Calculated properties

We ran r²SCAN on RbNaIrO4 (space group Cm) and found that its net spin moment is 0.00 Bohr magnetons per atom. When Pb2CoVO5 (space group Pnma) (double counting: following, kelvin: 600) is calculated with PBEsol+DMFT at 600 K, paramagnetic, the DMFT band gap in the paramagnetic phase is 0.0 eV, the maximum persistent local magnetic moment along one axis in the paramagnetic state (DMFT) is 2.9 μ_B and the largest unscreened (instantaneous) local moment along one axis within DMFT is 2.89 μ_B. When PaPtGe (space group P63mc) is calculated with r²SCAN, the crystal density is 13.44 g cm⁻³, the E_coh is 6.24 eV per atom and the electronic DOS g(E_F) is 0.308 per eV per atom. We ran r2SCAN+U+rVV10 on vanadium(III) bromide (VBr3) (space group C2/m) and found that its enthalpy of formation is -1.04 eV per atom. When VBr3 (R-3) is measured, the formation enthalpy is -447.9 kJ/mol (298 K). When CaMnF5 (space group C2/c) is calculated with the learned potential PET-OMATPES (at r2SCAN+U+rVV10's structures), the energy in excess of the mixture or the other attempt from a machine-learned interatomic potential is 11 meV per atom and the MLIP pressure at the DFT cell is 0.9 GPa. We ran r²SCAN on VCrP (space group P-62m) and found that its enthalpy of formation is -0.64 eV per atom. When YHf4Ga4As (space group Pmmn) is calculated with r²SCAN, the calculated band gap is 0.00 eV. We ran r²SCAN on chromium tantalate (CrTaO4) (space group P2/c) and found that its net spin moment is 0.00 Bohr magnetons per atom. We ran r²SCAN on Sr2AuN (space group Cmcm) and found that its net spin moment is 0.00 Bohr magnetons per atom. We ran PBE on D022 MoNi3 and found that its net spin moment is 0.00 Bohr magnetons per atom. We ran r²SCAN on tolbachite (copper(II) chloride) and found that its spin polarisation of the current along its most favourable direction is 0.0 %, its maximum altermagnetic spin splitting is 0.00 eV and its average altermagnetic spin splitting is 0.000 eV. We ran HSE06 on GaAlO3 (space group R32) and found that its K_HSE06 is 248 GPa, its G_HSE06 is 129 GPa and its Young's modulus E from the HSE06 hybrid functional is 329 GPa. We ran r²SCAN on La2FeO2S2 (space group Pccm) and found that its largest site-resolved magnetic moment is 3.27 μ_B, its spontaneous magnetization is 0.00 T and its E(lowest non-FM order) − E(FM) is -4 meV per magnetic atom. We ran HSE06 on lithium aluminum sulfate (LiAl(SO4)2) (space group P-4) and found that its calculated minimum direct energy gap is 7.83 eV. When KPdCrF6 (space group F-43m) is calculated with r2SCAN+U+rVV10 fit to orders, the magnon band width W_mag (fit to spin configurations) is 120 meV, the Curie-Weiss temperature from energy mapping is 220 K and the spin stiffness D (fit to magnetic orderings) is 91 meV Å². We ran r²SCAN on hafnia (HfO2) (space group R-3) and found that its net spin moment is 0.00 Bohr magnetons per atom. We ran r²SCAN on cesium arsenide (Cs3As) (space group Cmcm) and found that its net spin moment is 0.00 Bohr magnetons per atom. When LiYNiSi (space group F-43m) is calculated with r²SCAN, the enthalpy of formation is -0.54 eV per atom. We ran optB86b-vdW on Cs2PtTe2 (space group Immm) and found that its crystal density is 6.36 g cm⁻³ and its energy above the lowest-energy combination of other phases is -51 meV per atom. We ran PBEsol, Reuss's bound at 300 K on NaRhS2 (space group R-3m) and found that its B_R (300 K, PBEsol) is 62.7 GPa. When Ba3AsAt3 (space group Pmmm) is calculated with the RPA on the volume (on PBEsol's orbitals), the RPA equilibrium volume is 46.95 A^3/atom. We ran r²SCAN on TiTa3BeB (space group Aem2) and found that its crystal density is 12.16 g cm⁻³, its E_coh is 6.79 eV per atom and its electronic DOS g(E_F) is 0.487 per eV per atom. When the (111) surface of ZrPd (space group Cmcm) is calculated with r²SCAN, the vacuum work function is 3.92 eV. When CsPrHgSe3 (space group Cmcm) is calculated with r²SCAN, the enthalpy of formation is -1.46 eV per atom.